First-principles data

Co5Fe3 (space group #65) / MEAM (force field) / Voigt–Reuss–Hill shear modulus 80.16 GPa / E_Hill 213.7 GPa / νH 0.333 / longitudinal acoustic velocity (polycrystalline average) 6.196 km/s / polycrystalline transverse sound velocity 3.099 km/s / Debye temperature from elastic wave velocities 458.6 K
ordered Hf0.25Zr0.5Ti0.25O2 (space group #139) / evGW0@r2SCAN / E_onset (α = 10 μm⁻¹) 4.240 eV / R(589 nm) 16.15 % / n(589 nm) 2.344 / k (589 nm) 0.000 / n(193 nm) 2.911 / k (193 nm) 0.907